When CH3CHO* + O* → CH2CHO* + OH* on Mo(110) is calculated with harmonic transition-state theory on RPBE//rev-vdW-DF2, the log10 of the forward rate constant in s⁻¹ (200 °C, per site at unit coverages) is -2.7, the log10 of the forward rate constant in s⁻¹ (300 °C, per site at unit coverages) is -0.1, the log10 of the forward rate constant in s⁻¹ (400 °C, per site at unit coverages) is 1.8 and the log10 of the backward rate constant in s⁻¹ (300 °C, per site at unit coverages) is 6.9.
When the reaction C2* → 2 C* on Ru(0001) is calculated with harmonic transition-state theory on optB88-vdW//rev-vdW-DF2 (remark: the same calculation in rev-vdW-DF2 missed its lab check on barriers), the log10 of the forward rate constant in s⁻¹ (200 °C) is 1.0, the log10 of the forward rate constant in s⁻¹ (300 °C) is 3.1, the log10 of the forward rate constant in s⁻¹ (400 °C) is 4.6 and the log10 of the backward rate constant in s⁻¹ (300 °C, per site at unit coverages) is -3.3.
When breakdown of CF3C(O)CO already adsorbed on rhodium (211) into CF3CO* and CO* is calculated with harmonic transition-state theory on RPBE//rev-vdW-DF2, the log10 of the forward rate constant in s⁻¹ (200 °C) is 7.1, the log10 of the forward rate constant in s⁻¹ (300 °C) is 8.1, the log10 of the forward rate constant in s⁻¹ (400 °C) is 8.9 and the log10 of the backward rate constant in s⁻¹ (300 °C, per site at unit coverages) is -4.8.
When the reaction Ir(CH2CHCH2)3* + H* → Ir(CH2CHCH2)2* + CH3CHCH2* on Ir(111) is calculated with harmonic transition-state theory on r²SCAN+rVV10//rev-vdW-DF2 (remark: the same calculation in rev-vdW-DF2 missed its lab check on barriers; only an estimate, as no saddle converged), the log10 of the forward rate constant in s⁻¹ (200 °C, per site at unit coverages) is 4.4, the log10 of the forward rate constant in s⁻¹ (300 °C, per site at unit coverages) is 5.9, the log10 of the forward rate constant in s⁻¹ (400 °C, per site at unit coverages) is 7.0 and the log10 of the backward rate constant in s⁻¹ (300 °C, per site at unit coverages) is -19.1.